Computed values

CrOF2 [Cc]; r2SCAN+U+rVV10; ρ_calc: 4.15 g/cc; energy above the lowest-energy combination of other phases: 109 meV per atom